{"compound": "B2 TiRu", "space_group": "Pm-3m, #221", "system": "(110)-oriented surface, 10.9-Å-thick slab", "method": "GGA-PBE", "density of electronic states g(E) within roughly 0.2 eV on either side of the Fermi level [states/eV per atom]": 0.694}
{"compound": "tetragonal CsO2", "method": "PBE+D3(BJ)", "density of electronic states g(E) within roughly 0.2 eV on either side of the Fermi level [states/eV per atom]": 2.121, "average band velocity magnitude at EF [10⁵ m/s]": 0.958}
{"compound": "Ru", "system": "(001)-oriented film, about 10 Å thick, with cobalt in place of the outermost ruthenium", "method": "DFT-LDA", "density of electronic states g(E) within roughly 0.2 eV on either side of the Fermi level [states/eV per atom]": 1.752, "spin polarization near the Fermi level [%]": -26.20, "maximum site-projected spin moment [μB]": 1.176}
{"compound": "tetragonal TiAu2", "space_group": "I4/mmm, #139", "method": "GGA-PBE", "density of electronic states g(E) within roughly 0.2 eV on either side of the Fermi level [states/eV per atom]": 0.589, "average band velocity magnitude at EF [10⁵ m/s]": 2.484, "spin polarization near the Fermi level [%]": 43.55, "maximum site-projected spin moment [μB]": 0.399}
{"compound": "monoclinic FeMoSi2", "space_group": "P2_1, #4", "system": "(001)-oriented surface, 14.0-Å-thick slab", "method": "GGA-PBEsol", "density of electronic states g(E) within roughly 0.2 eV on either side of the Fermi level [states/eV per atom]": 0.866, "spin polarization near the Fermi level [%]": -7.72, "maximum site-projected spin moment [μB]": 1.335}
{"compound": "orthorhombic InSb", "space_group": "Pmmn, #59", "system": "(010)-oriented surface, 12.2-Å-thick slab", "method": "GGA-PBE", "density of electronic states g(E) within roughly 0.2 eV on either side of the Fermi level [states/eV per atom]": 0.569}
{"compound": "K", "system": "(111)-oriented film, about 12 Å thick, with sodium in place of the outermost potassium", "method": "GGA-PBE", "remark": "doubtful", "density of electronic states g(E) within roughly 0.2 eV on either side of the Fermi level [states/eV per atom]": 0.776}
{"compound": "C11b Zr2Pd", "system": "(100)-oriented surface, 6.6-Å-thick slab", "method": "WC", "density of electronic states g(E) within roughly 0.2 eV on either side of the Fermi level [states/eV per atom]": 1.040}
{"compound": "orthorhombic HfTiC", "space_group": "Cmmm, #65", "system": "(010)-oriented surface, 3.8-Å-thick slab", "method": "GGA-PBEsol", "density of electronic states g(E) within roughly 0.2 eV on either side of the Fermi level [states/eV per atom]": 1.101}
{"compound": "orthorhombic TiNbO4", "space_group": "Cmmm, #65", "system": "(010)-oriented surface, 6.8-Å-thick slab", "method": "r²SCAN", "density of electronic states g(E) within roughly 0.2 eV on either side of the Fermi level [states/eV per atom]": 0.690}
{"compound": "orthorhombic FeNiB2", "space_group": "Pmn2_1, #31", "system": "(100)-oriented surface, 7.7-Å-thick slab", "method": "DFT-LDA", "remark": "doubtful", "density of electronic states g(E) within roughly 0.2 eV on either side of the Fermi level [states/eV per atom]": 0.513}
{"compound": "rock-salt NbC", "space_group": "Fm-3m", "system": "(001) surface, 11.2 Å film", "method": "GGA-PBEsol", "density of electronic states g(E) within roughly 0.2 eV on either side of the Fermi level [states/eV per atom]": 0.369}
{"compound": "MgAl2", "space_group": "Cmmm", "system": "(010) surface, 18.9 Å film", "method": "DFT-LDA", "density of electronic states g(E) within roughly 0.2 eV on either side of the Fermi level [states/eV per atom]": 0.408}
{"compound": "Ir2Pd2GeSi", "space_group": "P3m1", "system": "(11-20) surface, 6.2 Å film", "method": "DFT-LDA", "density of electronic states g(E) within roughly 0.2 eV on either side of the Fermi level [states/eV per atom]": 0.521}
{"compound": "hexagonal TiSSe", "space_group": "P6_3mc, #186", "method": "vdW-DF2", "density of electronic states g(E) within roughly 0.2 eV on either side of the Fermi level [states/eV per atom]": 0.241}
{"compound": "TaSi2", "system": "(001)-oriented film, with a thickness of about 8 Å", "method": "rVV10", "density of electronic states g(E) within roughly 0.2 eV on either side of the Fermi level [states/eV per atom]": 0.439}
{"compound": "CoFe", "space_group": "P-6m2", "method": "GGA-PBEsol", "density of electronic states g(E) within roughly 0.2 eV on either side of the Fermi level [states/eV per atom]": 1.741, "average band velocity magnitude at EF [10⁵ m/s]": 2.517, "spin polarization near the Fermi level [%]": 11.88}
{"compound": "Si2CGe", "space_group": "P3m1", "system": "(11-20) surface, 5.1 Å film", "method": "GGA-PBEsol", "density of electronic states g(E) within roughly 0.2 eV on either side of the Fermi level [states/eV per atom]": 0.441}
{"compound": "B2 NiAl", "space_group": "Pm-3m", "system": "(110) surface, 16.4 Å film", "method": "GGA-PBE", "density of electronic states g(E) within roughly 0.2 eV on either side of the Fermi level [states/eV per atom]": 0.491}
{"compound": "cubic Mg3Sc", "space_group": "Pm-3m, #221", "system": "(111)-oriented surface, 7.8-Å-thick slab", "method": "WC", "density of electronic states g(E) within roughly 0.2 eV on either side of the Fermi level [states/eV per atom]": 1.000}
{"compound": "RhCo", "space_group": "P-6m2", "system": "(11-20) surface, 8.0 Å film", "method": "GGA-PBEsol", "density of electronic states g(E) within roughly 0.2 eV on either side of the Fermi level [states/eV per atom]": 1.474, "spin polarization near the Fermi level [%]": -31.18, "maximum site-projected spin moment [μB]": 2.062}
{"compound": "SnP", "space_group": "I4mm", "method": "GGA-PBEsol", "density of electronic states g(E) within roughly 0.2 eV on either side of the Fermi level [states/eV per atom]": 0.250, "average band velocity magnitude at EF [10⁵ m/s]": 13.57}
{"compound": "FeCoNi", "system": "(001)-oriented film, thickness t ≈ 12 Å (ordered-cell indices)", "method": "BLYP", "density of electronic states g(E) within roughly 0.2 eV on either side of the Fermi level [states/eV per atom]": 0.913, "spin polarization near the Fermi level [%]": -68.00, "maximum site-projected spin moment [μB]": 2.887}
{"compound": "tetragonal ordered Hf0.2Ti0.8N", "space_group": "I4/m, #87", "system": "(001)-oriented surface, 4.3-Å-thick slab", "method": "GGA-PBEsol", "density of electronic states g(E) within roughly 0.2 eV on either side of the Fermi level [states/eV per atom]": 0.411}
{"compound": "TiCrS2", "space_group": "P-3m1", "system": "(10-10) surface, 5.9 Å film", "method": "GGA-PBE", "density of electronic states g(E) within roughly 0.2 eV on either side of the Fermi level [states/eV per atom]": 0.351, "spin polarization near the Fermi level [%]": 0.62, "maximum site-projected spin moment [μB]": 3.158}
{"compound": "NiTi", "system": "(010)-oriented film, about 10 Å thick, with platinum in place of the outermost nickel", "method": "GGA-PBEsol", "density of electronic states g(E) within roughly 0.2 eV on either side of the Fermi level [states/eV per atom]": 1.181}
{"compound": "C54 TiGe2", "method": "DFT-LDA", "density of electronic states g(E) within roughly 0.2 eV on either side of the Fermi level [states/eV per atom]": 0.373}
{"compound": "trigonal Ta2NbC3", "space_group": "P-3m1, #164", "system": "(10-10)-oriented surface, 5.4-Å-thick slab", "method": "DFT-LDA", "density of electronic states g(E) within roughly 0.2 eV on either side of the Fermi level [states/eV per atom]": 0.368}
{"compound": "trigonal Cu2Al3", "space_group": "P-3m1, #164", "method": "r²SCAN", "density of electronic states g(E) within roughly 0.2 eV on either side of the Fermi level [states/eV per atom]": 0.233}
{"compound": "rhombohedral ordered Zr0.5Ti0.5N", "space_group": "R-3m, #166", "method": "DFT-LDA", "density of electronic states g(E) within roughly 0.2 eV on either side of the Fermi level [states/eV per atom]": 0.399}
{"compound": "monoclinic W2MoN3", "space_group": "Cm, #8", "system": "(010)-oriented surface, 4.3-Å-thick slab", "method": "r2SCAN+D3(BJ)-ATM", "density of electronic states g(E) within roughly 0.2 eV on either side of the Fermi level [states/eV per atom]": 0.628}
{"compound": "hcp Hf", "space_group": "P6_3/mmc, #194", "system": "(11-20)-oriented surface, 4.8-Å-thick slab", "method": "optB88-vdW", "density of electronic states g(E) within roughly 0.2 eV on either side of the Fermi level [states/eV per atom]": 1.187}